First-principles data

Calculations on gaseous n-C3F7OCF=CF2⁻ (doublet, anion of: perfluoro(propyl vinyl ether)) with ωB97X-D3(BJ) yield a vibrational zero-point energy of 1.645 eV. Calculations on gaseous OsOCl3⁻ (singlet, anion of: trichlorooxoosmium) with ωB97X-D3(BJ) yield a vibrational zero-point energy of 0.172 eV, a lowest harmonic vibrational frequency of 59 cm⁻¹ and a highest normal-mode frequency (harmonic) of 1006 cm⁻¹. Calculations on gaseous Si(vinyl)Cl3⁻ (doublet, anion of: trichloro(vinyl)silane) with ωB97X-D3(BJ) yield a vibrational zero-point energy of 1.275 eV. Calculations on gaseous WF5(NEt2)⁻ (doublet, anion of: (diethylamido)pentafluorotungsten) with ωB97X-D3(BJ) yield a vibrational zero-point energy of 4.093 eV. Calculations on gaseous GaMe(NHMe) (name: methyl(methylamido)gallium) with ωB97X-D3(BJ) yield a vibrational zero-point energy of 2.438 eV. Calculations on gaseous BH(NH2)⁻ (singlet, anion of: amidohydridoboron) with ωB97X-D3(BJ) (remark: more diffuse functions might bind the anion more; the ion is at best metastable) yield a vibrational zero-point energy of 0.955 eV, a lowest harmonic vibrational frequency of 488 cm⁻¹ and a highest normal-mode frequency (harmonic) of 3686 cm⁻¹. With ωB97X-D3(BJ), we obtain for gaseous SnEt⁻ (triplet, anion of: ethyltin) a vibrational zero-point energy of 1.723 eV, a lowest harmonic vibrational frequency of 192 cm⁻¹ and a highest normal-mode frequency (harmonic) of 3092 cm⁻¹. With ωB97X-D3(BJ), we obtain for gaseous Si(OH)2(OMe)2 (name: dihydroxydimethoxysilane) a vibrational zero-point energy of 3.138 eV. With ωB97X-D3(BJ), we obtain for gaseous SiCl2(NHMe2) (name: dichloro(dimethylamine)silicon) a vibrational zero-point energy of 2.725 eV. With ωB97X-D3(BJ), we obtain for gaseous GaMe(NH2)2 (name: diamido(methyl)gallium) a vibrational zero-point energy of 2.347 eV. Calculations on gaseous OsO3F2⁻ (doublet, anion of: difluorotrioxoosmium) with ωB97X-D3(BJ) yield a vibrational zero-point energy of 0.356 eV, a lowest harmonic vibrational frequency of 86 cm⁻¹ and a highest normal-mode frequency (harmonic) of 1008 cm⁻¹. With ωB97X-D3(BJ), we obtain for gaseous MoCp2(OH) (name: bis(cyclopentadienyl)(hydroxo)molybdenum) a vibrational zero-point energy of 5.006 eV. Calculations on gaseous [LiBr]2 (name: lithium bromide dimer) with ωB97X-D3(BJ) yield a vibrational zero-point energy of 0.127 eV. With ωB97X-D3(BJ), we obtain for gaseous MoO2(NH2)2⁻ (doublet, anion of: diamidodioxomolybdenum) a vibrational zero-point energy of 1.519 eV. With ωB97X-D3(BJ), we obtain for gaseous Mo(OH)2 (name: dihydroxomolybdenum) a vibrational zero-point energy of 0.700 eV, a lowest harmonic vibrational frequency of 129 cm⁻¹ and a highest normal-mode frequency (harmonic) of 3886 cm⁻¹. With ωB97X-D3(BJ), we obtain for gaseous Mo(O)EtCl⁺ (doublet, cation of: chloro(ethyl)oxomolybdenum) a vibrational zero-point energy of 1.881 eV. With ωB97X-D3(BJ), we obtain for gaseous Re(OH)4⁺ (singlet, cation of: tetrahydroxorhenium) a vibrational zero-point energy of 1.510 eV. Calculations on gaseous Ga(CF3)2⁻ (singlet, anion of: bis(trifluoromethyl)gallium) with ωB97X-D3(BJ) yield a vibrational zero-point energy of 0.674 eV. With ωB97X-D3(BJ), we obtain for gaseous Mo(OH)⁺ (quintet, cation of: hydroxomolybdenum) a vibrational zero-point energy of 0.322 eV. Calculations on gaseous SbH2(vinyl)⁻ (doublet, anion of: dihydrido(vinyl)antimony) with ωB97X-D3(BJ) (remark: the ion is at best metastable) yield a vibrational zero-point energy of 1.383 eV, a lowest harmonic vibrational frequency of 152 cm⁻¹ and a highest normal-mode frequency (harmonic) of 3178 cm⁻¹. With ωB97X-D3(BJ), we obtain for gaseous YFCl2⁺ (doublet, cation of: dichlorofluoroyttrium) a vibrational zero-point energy of 0.106 eV. With ωB97X-D3(BJ), we obtain for gaseous SiClBr⁺ (doublet, cation of: bromochlorosilylene) a vibrational zero-point energy of 0.081 eV. Calculations on gaseous NbMe2⁻ (quintet, anion of: dimethylniobium) with ωB97X-D3(BJ) (remark: a ground state's spin is unsure) yield a vibrational zero-point energy of 1.796 eV. Calculations on gaseous SnH3Me⁻ (doublet, anion of: trihydrido(methyl)tin) with ωB97X-D3(BJ) (remark: the ion is at best metastable) yield a vibrational zero-point energy of 1.371 eV, a lowest harmonic vibrational frequency of 94 cm⁻¹ and a highest normal-mode frequency (harmonic) of 3130 cm⁻¹.